{"compound": "BaPbZr₂O₆", "space_group": "Pm, No. 6", "method": "PBE", "mean electron effective mass [m_e]": 0.71}
{"compound": "B-Ta2O5", "space_group": "C2/c", "system": "at 2 GPa", "method": "PBEsol", "mean electron effective mass [m_e]": 1.63}
{"compound": "ordered In₀.₅Ga₀.₅S", "space_group": "R3m, No. 160", "method": "PBE+D3(BJ)", "mean electron effective mass [m_e]": 0.16}
{"compound": "In2GaAlO6", "space_group": "Cm", "method": "PBE+D3", "mean electron effective mass [m_e]": 0.20}
{"compound": "ordered Sr₀.₅Ca₀.₅Te", "space_group": "P4/mmm, No. 123", "method": "r2SCAN", "remark": "doubtful", "mean electron effective mass [m_e]": 0.36}
{"compound": "W₃MoS₂Se₆", "space_group": "P3m1, No. 156", "system": "-2.4% uniaxial strain along [11-20]", "method": "rev-vdW-DF2", "remark": "doubtful", "mean electron effective mass [m_e]": 0.50}
{"compound": "H₄SnN₂F₂", "space_group": "C2/m, No. 12", "method": "GLLB-SC", "mean electron effective mass [m_e]": 0.47}
{"compound": "ordered AlP₀.₇₅As₀.₂₅", "space_group": "Pm, No. 6", "method": "r2SCAN", "remark": "doubtful", "mean electron effective mass [m_e]": 0.32}
{"compound": "GeC", "space_group": "P6₃/mmc, No. 194", "method": "LDA", "remark": "doubtful: the gap is so narrow that the bands may be inverted", "mean electron effective mass [m_e]": 0.08}
{"compound": "Ga₅P₂As₂Sb", "space_group": "Cm, No. 8", "system": "-1.5% biaxial strain in the (001) plane", "method": "PBEsol", "remark": "doubtful", "mean electron effective mass [m_e]": 0.06}
{"compound": "Ta₃SbO₁₀", "space_group": "Pmm2, No. 25", "system": "+2.4% uniaxial strain along [001]", "method": "optB88-vdW", "mean electron effective mass [m_e]": 0.65}
{"compound": "Rb₂Au₂I₅Cl", "space_group": "Cm, No. 8", "system": "-3% biaxial strain in the (100) plane", "method": "r2SCAN", "mean electron effective mass [m_e]": 0.14}